Computed values

The (11-20) facet of rhombohedral CrTiC [R3m] (5.9 Å film) was studied in PBEsol, where its calculated band gap equals 0.00 eV.